First-principles data

According to LDA, the (110) surface plane of Cu1 Ni1 Te1 (F-43m) (6.1-Å-thick slab) has a DOS within ~0.2 eV of E_F of 0.826 states/eV per atom.
According to OFR2, the Pb_{In} defect (site 1 of 2) in Ga2 In2 Se1 Te3 (P3m1) (1 out of 8) (remark: doubtful: the moment doesn't fit the electron count, so bands are partly filled on this k-mesh) has a total spin magnetic moment of the cell of 0.557 μB and a highest spin magnetic moment among all atomic sites of 0.131 μB.
At the HSE06 level, the neutral Hᵢ defect in C4 O3 Zr8 (C2/m) (30 atoms per supercell) shows a DOS within ~0.4 eV of E_F of 0.288 states/eV per atom.
At the r2SCAN level, the Au_{Pt} defect (site 3 of 4) in Hf1 Pt9 Sn2 (P4/mmm) (1 out of 36) shows a substitutional energy of 0.70 eV.
At the PBEsol level, the B_{Si} defect in Fe3 Nb1 O14 Si2 Sr3 (P321) (1 out of 6) (remark: not the ground state) shows a substitutional energy of 2.72 eV.
According to r2SCAN, Pd1 S6 Ta2 (C2/m) has a DOS within ~0.4 eV of E_F of 0.097 states/eV per atom.
At the r2SCAN level, Ac1 La1 Se4 Tl2 (P2/m) shows an E_form of -1.66 eV per atom.
According to SCAN+rVV10, the (001) surface plane of alpha-cristobalite silicon(IV) oxide (P4₁2₁2) (10.6-Å-thick slab) has an ionisation energy of 8.36 eV. In the lab, SiO2 (amorphous) shows an ionisation energy of 9.4 eV.
At the r2SCAN level, C2 Fe3 P2 Ru1 Sc2 (Cm) shows an avg. NN distance (Fe) of 1.743 Å and an avg. NN distance (Ru) of 1.848 Å.
According to r2SCAN+SOC, B1 Ga4 P5 (R3m) has an electron effective mass of 0.23 mₑ.
According to r2SCAN, the Pd_{In} defect in rock-salt indium monophosphide (Fm-3m) (1 out of 16) has a length of lattice vector a of 5.466 Å, a mean dopant–neighbour distance over the 6 closest atoms of 2.507 Å and a change in average atomic volume of -1.453 %.
According to r2SCAN+D3(BJ)-ATM, the (10-10) surface plane of Mo1 Ta2 W9 (P-3m1) (11.6-Å-thick slab) has a theoretical band gap of 0.00 eV.